Simulation summary

Formula & Space group & Functional & POP share of the total hole scattering rate at 900 K (pure crystal) [%] & AMSET p-type PF_best/PF_worst at 900 K and the optimal doping for the best axis & Doping-optimised p-type AMSET power factor along the most favourable axis at 900 K [μW/(cm K²)] & Hole conductivity σ$_p$ from AMSET (10¹⁹ holes/cm³, 900 K) [S/cm] & Hole mobility at p = 10¹⁹ cm⁻³ and 900 K (AMSET) [cm²/Vs] \\
\hline
SrSnS3 & Pnma & AMSET without the carriers' screening of phonons (r2SCAN's bands fitted to HSE06's, with spin-orbit coupling) & 98 & 11.1 & 9.3 & 4 & 3 \\
monoclinic Zn$_3$Se$_2$S & Cc & AMSET without the carriers' screening of phonons (r2SCAN's bands fitted to HSE06's, with spin-orbit coupling) & 94 & 1.2 & 15.3 & 11 & 7 \\